When CH$_2$ adsorbed on an IrSi(011) slab (axes b < a < c), Si-terminated and precovered with 7.6 Si per nm² (1.57 nm² cell) is calculated with RPBE//rev-vdW-DF2 (remark: the same calculation in rev-vdW-DF2 missed its lab check on clean surfaces), the formation energy referenced to gas-phase CH$_4$ and H$_2$ is 0.16 eV and the shift in adsorption energy vs. the clean surface (positive if weaker) is -1.00 eV.